Simulation summary

Task: estimate the HSE12s result for the neutral strontium vacancy in cubic Sr3InO (Pm-3m) (supercell of 40 atoms).
Answer: DOS near EF (about ±0.4 eV) 0.602 states/eV per atom